DFT results

According to r2SCAN, ordered Ta₀.₅Nb₀.₅Sn₂ (I422, tetragonal) (+4.5% biaxial strain in the (110) plane) has a strain perpendicular to the (110) plane of -2.498 %.
According to WC, CdSe₃Zn₂ (P3m1, trigonal) (on the lattice of CdZn2S3) has a calculated band gap of 1.06 eV.
According to HSE06, Cu₉Ni₃PtZn₂ (Cm, monoclinic) has a calculated band gap of 0.00 eV.
According to LMBJ, post-perovskite CaO₃Pt has a calculated band gap of 2.32 eV.
According to HSE06, AgAl₄CoRh₂ (R3̄m, rhombohedral) has a calculated band gap of 0.00 eV.
According to PBEsol+D3(BJ), Cd₂GeSe₄ (Ama2, orthorhombic) (remark: doubtful: it includes the strain energy of another functional's geometry) has a ΔE vs. I4̄ order of 110.7 meV atom⁻¹.
According to r2SCAN, Cu₂MgNZn (P4/mmm, tetragonal) has a reflectance at 589 nm of 53.19 %, a n at 589 nm of 2.305, an extinction coefficient at 589 nm of 2.962, a n at 193 nm of 1.074 and an extinction coefficient at 193 nm of 1.660.
At the rVV10 level, CoCuPt₄Ru₂ (P4/mmm, tetragonal) shows an orbital magnetic moment μL of the most magnetic species of 0.064 μ_B, a VRH Poisson's ratio of 0.311, a longitudinal acoustic velocity (polycrystalline average) of 4.681 km s⁻¹, a S-wave velocity of the polycrystalline material of 2.450 km s⁻¹ and a Debye temperature from elastic constants of 333.1 K.
At the TM level, InGeTe3 (R-3) shows a CBM effective mass of 0.11 m_0.
According to PET-OMAD-S (machine-learned potential), Sn3S2Te (Immm) has a cell volume per atom of 26.1 Å3/atom.
According to TASK, CuO₆TaV (P1̄, triclinic) (P-1 order with 67% unlike pairs) (remark: not the ground state) has a magnetization M of 0.11 μB/atom.
According to r2SCAN+SOC, Ba₄CdSn₈TlZn₆ (I4̄2m, tetragonal) (remark: doubtful: it includes the strain energy of another functional's geometry) has a ΔEf of -0.45 eV per atom.
At the r2SCAN level, Ge₂LaMo₂O₁₆Y₃ (C2, monoclinic) (remark: doubtful) shows a hole effective mass (harmonic mean over directions) of 4.255 m_0.
According to OFR2, KNb₃O₉Rb₂ (P3m1, trigonal) has a median optical transition energy of 5.608 eV.
At the HSE06 level, AlPt₂Ti (P4/mmm, tetragonal) (-1% biaxial strain in the (001) plane) shows a frequency of the lowest Γ-point optical mode (negative values denote imaginary frequencies) of 80.24 cm-1.
According to r2SCAN, RuSc₆Te₂ (P6̄2m, hexagonal) has a cell volume per atom of 22.2 Å3/atom.
At the PBEsol level, InPSTe₂ (Imm2, orthorhombic) shows a cell volume per atom of 25.4 Å3/atom.
At the SevenNet-l3i5 (machine-learned potential) level, AgCuFe₂O₄ (P6̄m2, hexagonal) shows a frequency of the lowest Γ-point optical mode (negative values denote imaginary frequencies) of 46.78 cm-1.
At the MACE-MPA-0 (machine-learned potential) level, Pb₅S₇SnZn (R3m, rhombohedral) shows a frequency of the lowest Γ-point optical mode (negative values denote imaginary frequencies) of -38.02 cm-1.
According to SevenNet-l3i5 (machine-learned potential), HfMgO₆Sc₂ (P6̄m2, hexagonal) has a frequency of the lowest Γ-point optical mode (negative values denote imaginary frequencies) of -47.27 cm-1.
At the PBEsol level, Ag₂Cl₆LaNa (R3, rhombohedral) (at 6 GPa) (remark: doubtful: it relaxed to a cell whose proportions differ from the given one's by over 8%) shows a hole effective mass (harmonic mean over directions) of 1.043 m_0.
According to r2SCANh, ordered In₀.₅Ga₀.₅BAs₂ (Cm, monoclinic) (at 5 GPa) has a calculated band gap of 0.92 eV.
At the PBEsol level, CrNi₃ (Pmmm, orthorhombic) (+1.5% biaxial strain in the (001) plane) shows a magnetization M of 0.00 μB/atom.
According to MS-B86bl, BiCaFe₂O₆ (R3, rhombohedral) (spins alternating (0001) planes) has a density of states within about 0.2 eV of the Fermi energy of 0.465 states/eV per atom, a spin polarization near the Fermi level of -0.71 % and a maximum local spin moment of 3.387 μ_B.